At the r2SCAN+rVV10 level, CsNd3Te4 (space group P63/mmc) shows a bulk modulus of 42 GPa. At the r2SCAN+rVV10 level, Zr5Bi3S (space group #193) shows a bulk modulus of 114 GPa. According to r2SCAN+U+rVV10, Cr4O5F2 (space group P1) has a bulk modulus of 99 GPa. At the DFT (r2SCAN) level, MoGaAl (space group Cmcm) shows a bulk modulus of 159 GPa. According to r2SCAN+U, Cs2Ba2Mn3TeO12 (space group #164) has a bulk modulus of 61 GPa. At the r2SCAN+rVV10 level, HgIn6Te4 (space group #2) shows a bulk modulus of 36 GPa. According to DFT (r2SCAN), SrCuZnGaS4 (space group #9) has a bulk modulus of 56 GPa. According to DFT (PBEsol), YPt3Be2 (space group P6/mmm) has a bulk modulus of 183 GPa.